Calculated properties

substitutional Be on the Ta site in amorphous Ta50C25N25, averaged over the different sites by PBEsol on r²SCAN geometries (remark: not checked against measurements; a learned potential made the glass; only 2 sites gave a value; sites were chosen for an easy hop of the host's atom) -> migration energy for exchange with a neighbouring Ta vacancy 0.36 eV
rutile GeO2, silicon dopant on a germanium site complexed with a fluorine dopant on an oxygen site, q = +1 by DFT-r2SCAN -> q_Bader(O) averaged over 4 atoms 1.9 Å from the defect center -1.41 e, net Bader charge of one oxygen atom located 2.7 Å from the centre of the defect -1.43 e, q_Bader(Ge) averaged over 2 atoms 2.8 Å from the defect center 2.59 e, q_Bader(Ge) averaged over 2 atoms 2.9 Å from the defect center 2.57 e, q_Bader(O) averaged over 2 atoms 3.1 Å from the defect center -1.28 e, q_Bader(O) averaged over 4 atoms 3.3 Å from the defect center -1.29 e
an O vacancy near the interface of amorphous Al2O3 on ZnO(11-20), 3.9 Å into the ZnO from interface 2, at a site bonded to 4 Zn by HISS (remark: one site in one model; the same calculation in HSE06 missed its lab check) -> trap energy ET − EV for the +2/0 transition, with respect to the ZnO valence band 2.31 eV
IrSi (Pnma), freestanding 1.88 nm (001) film, [010] transport at 300 K, 24 atomic layers, two Si-terminated surfaces with an as-cut outer Si–Ir interlayer distance of 0.89 Å by PBEsol on rescaled r²SCAN geometries (remark: not checked against measurements) -> Sharvin conductance per unit width 15.8 G₀/nm, specific ballistic conductance Gb/A 0.651 ×10¹⁵ S/m², ballistic conductance per area normalized to the bulk value 0.939, σ/σ_bulk in the constant relaxation time approximation with τ = τ_bulk 0.772
VN (P-6m2), Sn on N's site by DFT-r2SCAN -> Sn Bader charge -0.16 e, atomic magnetic moment of tin 0 μB, Ω_rel 20.2 Å³, nearest Sn–V separation 2.30 angstrom, nearest Sn–N separation 2.69 angstrom
nitrogen substituting for oxygen in amorphous gallium zinc oxide with Ga:Zn = 5:1, charge +1, as N bonded to an O, with O bonded to Ga at 1.81 Å, and N bonded to Ga at 1.87 Å, Ga at 1.91 Å by DFT-r2SCAN (remark: a learned potential made the glass) -> bond length d(O-N) 1.530 angstrom, highest harmonic LVM wavenumber of the defect in a rigid host 812 cm^-1, Bader charge on that O atom -0.88 e, Bader charge on that N atom -0.82 e
bare Ru(0001), gain peak (mostly the umbrella of CH3 bonded to three Ru) in the infrared difference spectrum (after less before, reacting groups only, field normal to the surface, 20 cm-1 line width) of the step InMe3 → InMe2* + Me*, 1.0 nm² cell by r²SCAN+rVV10 (remark: not checked against measurements; the product may have lower forms) -> gain in integrated IR intensity per cell, taken as that of one line of matching height 11 km/mol
initially bare Au(111), after adsorbing 1.1 Cl per nm², removal of one surface atom as AuCl(g), 0.87 nm² cell by rev-vdW-DF2//r²SCAN+rVV10 (remark: not checked against measurements; an upper bound) -> energy cost of removal at the easiest site found, with any ligands abstracted from the surface 3.48 eV
one Sc atom on a free-standing octahedral (1T) PtS2 monolayer missing one S atom from the upper face and a nearest S atom from the lower face by r²SCAN+rVV10 (remark: not checked against measurements; the empty opening is metastable; leaving the opening costs more; a lower state that displaces an atom of the sheet isn't counted) -> penetration barrier through the sheet from the most stable site 0.47 eV
the aqueous cleavage of the Sc-O bond of Sc(OH)F(H2O)-OSc(OH)2(H2O) (a cluster model of Sc2O3) by acid hydrolysis with H3O⁺, 3 further explicit waters, etchant at 1 mol/L, hydrolysis by ωB97M-V/C-PCM//B3LYP-D4 (remark: this method missed its lab check; the metal has fewer neighbors than in many solids, so may react far more easily than its film; the metal may hold too few waters; ωB97M-V's barriers on metals are below measured ones; forms with a further bridge, which can be much lower, were left out) -> maximum Gibbs energy rise from the reactants or any minimum to a later transition state at 25 °C 47.3 kJ mol⁻¹, log10 of the per-bond transition state theory rate in s⁻¹ at 25 °C in 1 M etchant 4.5
amorphous HfO2 with 6.7 OH per nm², N atom (bonded to 2 C and Si, and to Hf of the surface) of intact adsorbed SiH2(NMe2)2, coverage 0.84 per nm² by PBEsol ΔSCF on r²SCAN+rVV10 geometries (remark: its lab check passed, but had no case like this; one small patch, and a learned potential made the glass) -> N 1s core ionization energy (relative to the vacuum level of the surface with no adsorbate, calibrated using one experimental peak) 403.60 eV
short-circuited Ru(0001)/Hf0.5Zr0.5O2(111)/Ru(0001) capacitor with a polar Pca2_1 film, 6 cation planes thick, ordered alloy, hcp Ru strained to fit the film, abrupt single-domain model, polarization counted from cubic fluorite, with Zr in place of all the outermost cations at its top interface, polarized toward the top interface by LDA on r²SCAN+rVV10 geometries (remark: not checked against measurements) -> n-type Schottky barrier shift at the top interface with respect to the stoichiometric case 0.07 eV
m-ZrO2, oxygen vacancy complexed with a chlorine dopant on an oxygen site, q = +1, 3-fold coordinated O site, host O–Zr bond lengths 2.05–2.16 Å by DFT-r2SCAN -> net Bader charge of one oxygen atom located 3.0 Å from the centre of the defect -1.30 e, net Bader charge of one oxygen atom located 3.2 Å from the centre of the defect -1.29 e, net Bader charge of one oxygen atom located 3.3 Å from the centre of the defect -1.38 e, net Bader charge of one oxygen atom located 3.6 Å from the centre of the defect -1.31 e, net Bader charge of one oxygen atom located 3.7 Å from the centre of the defect -1.31 e, net Bader charge of one zirconium atom located 3.7 Å from the centre of the defect 2.25 e
GaAs, silicon interstitial, neutral charge state by DFT-r2SCAN (remark: its structure depends on the supercell's size) -> distance between Si and its nearest Ga neighbour 2.36 angstrom, radial force constant of the shortest Si–Ga pair 8.4 eV/Å², distance between Si and its nearest As neighbour 2.37 angstrom, radial force constant of the shortest Si–As pair 7.2 eV/Å², interatomic distance r_Si–Ga (2nd nearest Ga) 2.40 angstrom, bond-stretching force constant between silicon and its 2nd closest gallium atom 7.2 eV/Å²
neutral complex [Ba(C6H6O7)(H2O)8] in water, distorted bicapped square antiprismatic, singlet, ligand bound by 1 alcohol OH and 1 carboxyl O, protonated at carboxyl O and coordinated alcohol O; ligand, in any protonation state: citrate by B3LYP-D4/C-PCM with no outer waters -> barium–carboxyl oxygen bond length 2.769 angstrom, Ba–OH (ligand alcohol) bond distance 2.861 angstrom, shortest Ba–Ow bond distance 2.851 angstrom, maximum Ba–O distance to coordinated water 3.031 angstrom
reaction 1/3 [CuI]3(g) + 1/2 H2(g) → Cu(s) + HI(g) by CCSD(T) with measured sublimation enthalpies -> ΔrH(298 K) 0.49 eV
Ru(CH2CHCHCH2)(CO)2 + H2O → RuH(CH2CHCHCH2)(OH)(CO)2 (gas phase, oxidative addition) by ωB97X-D3(BJ) (remark: a species has a lower, rearranged form) -> ΔSr(T = 298 K, P = 1 bar) -148.2 J/(mol K), change in zero-point energy on reaction 3.7 kJ mol⁻¹
organosilicate glass (SiCOH) with CH3/Si = 1 (Si22C22O33H66 model), reaction Si-CH3 + CH3OH → Si-OCH3 + CH4 of one molecule with one Si-CH3 bond, minimum over the sampled bonds of this type by r²SCAN+rVV10 (remark: barely checked against measurements; the glass is a bond-switching model; probably about 0.2 eV too low, to judge by coupled cluster on molecules) -> transition state energy ETS (referenced to the free gas and pristine glass) 1.43 eV
the aqueous cleavage of the Ta-O bond of TaO(OH)2-OTaO(OH)2 (a cluster model of Ta2O5) by F⁻, 3 further explicit waters, etchant at 1 mol/L, a path on which the metal first binds the new group by r²SCAN-D4/SMD//B3LYP-D4 (remark: this method missed its lab check; includes the metal's uptake of water; the metal may hold too few waters; forms with a further bridge, which can be much lower, were left out) -> free energy of the pre-reaction complex with respect to the isolated reactants at 25 °C -68.5 kJ mol⁻¹, ΔG of TS1 for Ta-F bond formation at 25 °C with respect to the separate reactants -59.9 kJ mol⁻¹, G_rel of the intermediate after coordination of a new non-water ligand to the metal and before bond cleavage (25 °C, reference: separated reactants) -114.4 kJ mol⁻¹, ΔG(isolated reactants → transition state 2) for cleavage of the Ta–O bond at 25 °C -54.7 kJ mol⁻¹
Mo(110) (clean surface), ordered monolayer of the thiol C11H25NS (R-SH → RS* + ½ H2, R = 11-aminoundecyl), grafting density 3.58 molecules/nm², 1 per simulation cell by rev-vdW-DF2 (remark: this kind of calculation missed its lab check) -> monolayer thickness (top atom of the uncoated surface to top atom of the molecules, excluding H) 11.7 angstrom
α-cristobalite SiO2(101) surface with 4.9 single silanol groups/nm², reaction Sn-O-H* + TiCl4 → Sn-O-TiCl3* + HCl (next cycle's ligand exchange; following O-H* + SnCl4 → O-SnCl3* + HCl and then O-SnCl3* + H2O → O-SnCl2(OH)* + HCl and then O-SnCl2(OH)* + H2O → O-SnCl(OH)2* + HCl and then O-SnCl(OH)2* + H2O → O-Sn(OH)3* + HCl; the grafted Sn is bonded to one O and one OH of the surface), lateral cell size 1.63 nm² by transition-state theory on rev-vdW-DF2//r²SCAN+rVV10 (remark: r2SCAN+rVV10 missed its lab check on barriers; a lower path may exist; the products lie above the transition state; the starting surface has a lower form) -> decadic logarithm of the rate of passage over the barrier (s⁻¹ per empty site) starting from gas at 1 Torr and 300 °C 3.9, decadic logarithm of the rate of passage over the barrier (s⁻¹ per empty site) starting from gas at 1 Torr and 400 °C 3.4, log10 k for the surface reaction of the adsorbed reactant (k in s⁻¹, 100 °C) 6.0, log10 k for the surface reaction of the adsorbed reactant (k in s⁻¹, 200 °C) 7.5, log10 k for the surface reaction of the adsorbed reactant (k in s⁻¹, 300 °C) 8.4, log10 k for the surface reaction of the adsorbed reactant (k in s⁻¹, 400 °C) 9.1
Al(acac)I2(a) → AlI2(a) + acac(a) on Al-terminated NiAl(100), acac: acetylacetonate by harmonic transition-state theory on optB88-vdW//rev-vdW-DF2 (remark: the same calculation in rev-vdW-DF2 missed its lab check on barriers; an adsorbate has partly split; a lower path, on which other bonds change too, may exist; only an estimate, as no saddle converged) -> log10 of the reverse reaction rate per site in s⁻¹ at unit coverages and 300 °C 7.1
a-InGaZnO (In:Ga:Zn = 1:1:4), H atom (of a hydroxyl; nearest O at 0.976 and 2.02 Å; its O has Zn at 1.97 Å (which has 4 O), Zn at 2.08 Å (5 O), Zn at 2.21 Å (5 O)) at interstitial H (charge +1; as a hydroxyl; nearest metals Zn at 2.4 Å, Zn at 2.5 Å, Zn at 2.5 Å, Zn at 2.7 Å and In at 3.2 Å) by HSE06 on r²SCAN geometries (remark: such values missed their lab check, which had only other elements; a learned potential made the glass) -> ²H NMR quadrupolar coupling parameter C_Q 0.265 MHz, quadrupolar asymmetry parameter ηQ 0.03
hydroxylated α-Al2O3(0001) slab carrying 15.3 bridging OH groups per square nanometer of surface, In atom (bonded to 3 N, and to O of the surface) of intact adsorbed In(NMe2)3, areal coverage of 0.73 per square nanometer by HSE06 ΔSCF on r²SCAN+rVV10 geometries (remark: not checked against measurements) -> core-level In 3d5/2 binding-energy shift (relative to In bonded to 3 N in gaseous In(NMe2)3) -1.06 eV
tetragonal (P42/nmc) Hf0.5Zr0.5O2 with La on 6.25% of the cation sites and Cl on 3.12% of the anion sites, stress-free, one quasi-random Hf15Zr15La2O62Cl2 cell by r²SCAN+rVV10 (remark: the tetragonal cell is distorted, and is tetragonal only on average) -> Bader charge of La (average) 2.17 e, Bader charge of Hf (average) 2.73 e, Bader charge of Zr (average) 2.67 e, Bader charge of Cl (average) -0.71 e, Bader charge of O (average) -1.35 e
InP (F-43m), ordered alloy with Cd on 1 of 8 In sites, neutral In7CdP8 cell of symmetry F-43m, in tension along [111], other stresses relaxed by HSE06 on r²SCAN geometries (remark: not checked against measurements; a rough estimate, from a coarse k-mesh; earlier instabilities weren't tested) -> ideal tensile strength estimated at the r2SCAN peak strain 12.7 GPa
bare (111)-oriented Ir, band of the antisymmetric C-H stretch of CH3 bonded to Si (4 modes per cell) at the reacting site after the step SiMe3* → SiMe2* + Me* (earlier: SiMe3(NMe2) dissociates at its bond to NMe2), A_cell = 1.0 nm² by rev-vdW-DF2 (remark: the product may have lower forms) -> average bond length for the stretching mode 1.105 angstrom
TaB2 (P6/mmm), Cr migration by the vacancy mechanism, on Ta's site, paired with a vacancy of Ta by optB86b-vdW on r²SCAN geometries (remark: the same calculation in r2SCAN missed its lab check) -> Q at fixed vacancy concentration 5.11 eV
acetylacetone (enol) adsorbed on GaN(0001), with three Cl for every four top Ga atoms, 0.95 intact molecules per nm² by HSE06-D3//r²SCAN+rVV10 (remark: not checked against measurements; the slab has an unscreened polarization field) -> E_ads (negative for stable adsorption) -0.52 eV
a-InGaZnO (In:Ga:Zn = 1:3:6), In atom (bonded to 5 O; to 6 O without the defect; 2.62 Å from the defect) at an O vacancy with one H 2.4 Å away (charge -1; as H on metal; the missing O was bonded to 2 In, 1 Ga and 1 Zn; the metals nearest to the vacant site are In at 1.7 Å, Ga at 1.9 Å, Zn at 2.3 Å, In at 2.6 Å and Zn at 3.4 Å) by DFT-r2SCAN (remark: such values missed their lab check, which had only other elements; a learned potential made the glass; it may ionize in a larger cell; metals trap two of the electrons, and in HSE06 such forms are almost never as stable as charge +1) -> ¹¹⁵In C_Q -280 MHz, quadrupolar asymmetry parameter ηQ 0.89
O vacancy near an interface of the HfO2/SiO2/Si(001) stack, 3.6 Å deep in a-HfO2, measured from interface 3, the 2nd SiO2/HfO2 interface, 3-fold Hf-coordinated site by DFT-HSE06 (remark: one site in one model; a metastable level; this method missed its lab check) -> +1/0 trap level above the silicon valence band edge 0.52 eV, depth of the (+1/0) transition level below the Si conduction band edge 0.61 eV, defect level (+1/0) above EV of a-HfO2 3.74 eV, CTL (+1/0) depth below the a-HfO2 CBM 1.81 eV, defect level (+1/0) above EV of a-SiO2 4.38 eV, CTL (+1/0) depth below the a-SiO2 CBM 3.10 eV
amorphous gallium zinc oxide with an atomic Ga:Zn ratio of 1:1, Ga atom (bonded to 4 O; 3.63 Å from the defect) at an O vacancy holding one H (charge -1; as H on metal; the missing O was bonded to 2 Ga and 1 Zn; nearest metals Zn at 1.7 Å, Ga at 1.7 Å, Ga at 2.1 Å, Zn at 3.4 Å and Ga at 3.5 Å) by LAK on r²SCAN geometries (remark: such values missed their lab check; a learned potential made the glass; metals trap two of the electrons; the sign means little, as η is near 1) -> ⁷¹Ga C_Q 9.5 MHz